First-principles data

compound	space group	system	theory	calculated Eg (direct) [eV]	experiment
barium zirconate (BaZrO3)	Cmmm	-	r2SCAN+D3(BJ)	3.833	BaZrO3 (cubic perovskite, Pm-3m): smallest direct gap 5.3 eV (Gamma-Gamma)
Ca2GeO4	Ama2	-	HSE06	5.282	-
MgCd2Zn5Se8	P3m1	-	HSE06	2.004	-
ScPb2TaO6	Amm2	-	HSE06	3.951	-
Fr2PIBr4	I4mm	-	HSE06	3.260	-
Sr2SiGeO6	P21	constrained to the Ba2SiGeO6 lattice	HSE06	5.384	-
Mg2Hg2SeTe3	P-4m2	-	AM05	0.489	-
CsRbPb2F6	Pm	-	evGW@r2SCAN	7.548	-
RbNaMgSe2	I-4m2	-	PBEsol	2.048	-
MgCd4Se2Te3	R3m	P = 4 GPa	GW (G0W0 from r2SCAN)	1.489	-
Bi3AsSe6	R3m	biaxially strained by +1% in the (0001) plane	HSE06+D3(BJ)	0.495	-
Mg3GeSe4	I-42m	on the lattice of Mg3SnSe4	PBEsol	1.901	-
CsCd4P3	P4/mmm	-	r2SCAN0	2.024	-
RbBeP	P-6m2	constrained to the RbBeAs lattice	mTASK	3.493	-
Ga7As4Sb3	R3m	P = 8 GPa	HSE06	0.616	-
CsGaSe2	C2/c	-	r²SCAN	3.079	-
YSc2In3N6	P-3m1	-	HSE06	2.160	-
CdZnSeTe	R3m	on the lattice of HgZnSeTe	PBE0	1.480	-
Pb5CdSe6	C2/m	-	LAK	1.406	-
Cs2TeBr6	I4/mmm	-	HSE06	3.022	-
Rb2SnH6	P-3m1	constrained to the K2SnH6 lattice	r²SCAN	1.919	-
A-lanthanum oxide	-	ε_[1-100] = +1%, uniaxial	DD-RSH-CAM	6.483	La2O3 (C-form, Ia-3): optical gap 5.6 eV (film, onset of strong absorption, UV absorption edge)
Cu2CdSiS4	Pmn21	P = 10 GPa	HLE16	2.720	Cu2CdSiS4 (orthorhombic, Pmn21) at ambient pressure: band gap 2.45 eV
LaCuS2	Pmma	-	PBEsol0	1.916	-